Task: estimate the DFT (PBEsol) result for a (110)-oriented surface of Cr4Rh4Ni5 (#87) (13.0 Å film) (remark: doubtful).
Answer: work function Φ 4.46 eV

Q: What does DFT (r2SCAN) give for the (110) surface of TaW2Mo8 (C2/m) (12.4 Å film)?
A: The work function Φ is 4.01 eV.

Q: What does r²SCAN+SOC give for a (110)-oriented surface of thorium monoselenide (#221) (10.2 Å film)?
A: The work function Φ is 2.41 eV.

Task: estimate the DFT (r2SCAN) result for a (11-20)-oriented surface of InGa4Bi (#191) (4.7 Å film) (remark: doubtful).
Answer: work function Φ 4.38 eV

Task: estimate the AM05 result for a (010)-oriented surface of ZrGa2 (#65) (6.4 Å film) (remark: doubtful).
Answer: work function Φ 3.72 eV

Q: What does optB88-vdW give for a (101)-oriented surface of Ti4CuGa5 (#83) (13.1 Å film)?
A: The work function Φ is 3.93 eV.

Task: estimate the DFT (PBEsol) result for the (010) surface of Zr2Ti3Ge4 (P21/c) (10.3 Å film).
Answer: work function Φ 3.40 eV

Q: What does DFT (PBEsol) give for a (100)-oriented surface of CaRh2GaSi (#107) (6.2 Å film)?
A: The work function Φ is 4.10 eV.

Task: estimate the r²SCAN+SOC result for a (101)-oriented surface of Sc2PdCu2 (#139) (9.6 Å film).
Answer: work function Φ 3.34 eV

Q: What does HSE03 give for a (110)-oriented surface of Ti2WRh (#123) (6.6 Å film)?
A: The work function Φ is 4.53 eV.

Q: What does DFT (r2SCAN) give for a (110)-oriented surface of NbMo2Pt (#40) (8.2 Å film)?
A: The work function Φ is 4.34 eV.

Q: What does DFT (PBEsol) give for a (110)-oriented surface of TiMnIrZn (#216) (4.2 Å film) (remark: doubtful)?
A: The work function Φ is 4.38 eV.

Task: estimate the PBEsol+D3(BJ) result for a (110)-oriented surface of ZnGaBi (#216) (18.6 Å film).
Answer: work function Φ 4.22 eV

Task: estimate the DFT (PBEsol) result for a (101)-oriented surface of Ba2La4As3N2 (#139) (9.5 Å film).
Answer: work function Φ 1.74 eV

Q: What does r²SCAN+D3(BJ)-ATM give for a (100)-oriented surface of Sr2Pd (#140) (14.9 Å film)?
A: The work function Φ is 2.40 eV.

Task: estimate the DFT (PBEsol) result for a (110)-oriented surface of TaRu3Ge2 (#123) (8.5 Å film).
Answer: work function Φ 4.62 eV

Q: What does hybrid DFT (HSE06) give for a slab model of the (100) surface of BaNi2Si (about 10 Å thick, with Sr for the outermost Ba)?
A: The work function Φ is 3.17 eV.

Task: estimate the hybrid DFT (HSE06) result for a slab model of the (110) surface of BaSrIn (about 14 Å thick, with Ca for the outermost Ba).
Answer: work function Φ 2.81 eV

Task: estimate the hybrid DFT (HSE06) result for a (001)-oriented surface of YRe4Si2 (#136) (10.3 Å film).
Answer: work function Φ 4.60 eV

Q: What does r²SCAN+D3(BJ)-ATM give for the (010) surface of MgPd6Ag5 (Cmmm) (18.0 Å film)?
A: The work function Φ is 4.72 eV.

Task: estimate the HSE03 result for a (110)-oriented surface of MgY3Ir2 (#123) (9.8 Å film).
Answer: work function Φ 3.43 eV

Task: estimate the DFT (r2SCAN) result for a (110)-oriented surface of Mg3HfAu4 (#123) (11.4 Å film).
Answer: work function Φ 4.08 eV

Task: estimate the DFT (LDA) result for a (001)-oriented surface of K2NbCl2Br4 (#12) (17.7 Å film) (remark: doubtful: the cell may not be fully relaxed).
Answer: work function Φ 4.34 eV

Task: estimate the DFT (PBEsol) result for a phosphorus-on-sulfur substitution (P_S) (next to 2 Hf and 1 Sb) in a sheet of HfSbS4 (1 in 24) (remark: doubtful).
Answer: work function Φ 5.89 eV